First-principles data

- amorphous In-Ga-Zn oxide (In:Ga:Zn = 1:3:2), Ga atom (bonded to 4 O; 3.65 Å from the defect) at interstitial H (charge +1; as a hydroxyl; nearest metals Ga at 2.4 Å, In at 2.7 Å, In at 2.7 Å, Ga at 3.0 Å and Zn at 3.3 Å): r²SCAN (remark: such values missed their lab check; a learned potential made the glass) nuclear quadrupole coupling constant C_Q of ⁷¹Ga 14.1 MHz, EFG asymmetry parameter η 0.24
- InGaZnO<sub>4</sub> in a low-density amorphous state at 5.24 g/cm³, Ga atom (bonded to 4 O; 3.24 Å from the defect) at an O vacancy holding two H (charge +2; as one H on metal and a hydroxyl; the missing O was bonded to 2 In and 1 Ga; nearest metals Ga at 1.8 Å, In at 2.3 Å, In at 2.4 Å, Ga at 3.2 Å and In at 3.4 Å): r²SCAN (remark: such values missed their lab check; a learned potential made the glass) nuclear quadrupole coupling constant C_Q of ⁷¹Ga -22.7 MHz, EFG asymmetry parameter η 0.65
- a-InGaZnO (In:Ga:Zn = 4:2:3), Ga atom (bonded to 4 O; 3.58 Å from the defect) at interstitial H (charge -1; as a hydroxyl; nearest metals Zn at 2.3 Å, Zn at 2.3 Å, Zn at 2.5 Å, In at 2.7 Å and In at 3.1 Å): LAK on r²SCAN geometries (remark: such values missed their lab check; a learned potential made the glass; it may ionize in a larger cell; metals trap two of the electrons, and in HSE06 such forms are almost never as stable as charge +1; the sign means little, as η is near 1) nuclear quadrupole coupling constant C_Q of ⁷¹Ga 15.3 MHz
- glassy Ga<sub>2</sub>O<sub>3</sub>, Ga atom (with a share of the trapped electrons; neighbours O at 1.88, 1.96 and 1.99 Å; nearest metal Ga at 2.41 Å; 1.9 Å from the defect) at an O vacancy holding one H (charge -1; as H on metal; the missing O was bonded to 3 Ga; nearest metals Ga at 1.7 Å, Ga at 1.9 Å, Ga at 2.3 Å, Ga at 3.4 Å and Ga at 3.6 Å): HSE06 on r²SCAN geometries (remark: such values missed their lab check; a learned potential made the glass; metals trap two of the electrons, and in HSE06 such forms are almost never as stable as charge +1; the sign means little, as η is near 1) nuclear quadrupole coupling constant C_Q of ⁷¹Ga -31.1 MHz, EFG asymmetry parameter η 0.91
- amorphous In-Ga-Zn oxide (In:Ga:Zn = 2:2:1), Ga atom (bonded to 4 O at 1.81 to 1.95 Å), defect-free, quenched sample 3: r²SCAN (remark: such values missed their lab check; a learned potential made the glass) nuclear quadrupole coupling constant C_Q of ⁷¹Ga 18.0 MHz, EFG asymmetry parameter η 0.61
- a-InGaZnO (In:Ga:Zn = 5:1:6), Ga atom (bonded to 4 O at 1.82 to 1.89 Å), defect-free, quenched sample 1: r²SCAN with semicore states (remark: such values missed their lab check; a learned potential made the glass) nuclear quadrupole coupling constant C_Q of ⁷¹Ga -21.9 MHz
- amorphous In-Ga-O with In:Ga = 1:5, Ga atom (bonded to 4 O; 2.72 Å from the defect) at interstitial H (charge -1; as a hydroxyl; nearest metals Ga at 2.5 Å, In at 2.6 Å, Ga at 2.7 Å, Ga at 3.0 Å and Ga at 3.1 Å): r²SCAN (remark: such values missed their lab check; a learned potential made the glass; metals trap two of the electrons, and in HSE06 such forms are almost never as stable as charge +1) nuclear quadrupole coupling constant C_Q of ⁷¹Ga 12.0 MHz, EFG asymmetry parameter η 0.62
- amorphous In-Ga-O with In:Ga = 3:1, Ga atom (bonded to 5 O at 1.89 to 2.00 Å), defect-free, quenched sample 1: HSE06 on r²SCAN geometries (remark: such values missed their lab check; a learned potential made the glass; the sign means little, as η is near 1) nuclear quadrupole coupling constant C_Q of ⁷¹Ga 25.0 MHz
- a-InGaZnO (In:Ga:Zn = 1:2:1), Ga atom (bonded to 5 O at 1.84 to 2.06 Å), defect-free, quenched sample 2: r²SCAN (remark: such values missed their lab check; a learned potential made the glass; the sign means little, as η is near 1) nuclear quadrupole coupling constant C_Q of ⁷¹Ga -13.2 MHz, EFG asymmetry parameter η 0.93